Computed values

HSE06 gives the point defect Y_La in hexagonal lanthanum oxide (charge +1, spin 1/2, about C1 symmetry, nucleus: Y with 7 O at 2.19 to 2.92 Å, part of the defect, 2.92 Å from the atom with the most spin) (remark: the isotropic part lacks core polarization) a ⁸⁹Y principal hyperfine coupling constant (smallest in magnitude) of 4.91 MHz, an yttrium-89 principal hyperfine coupling of intermediate magnitude of 5.64 MHz and a largest-magnitude principal value of the ⁸⁹Y hyperfine tensor of 6.10 MHz.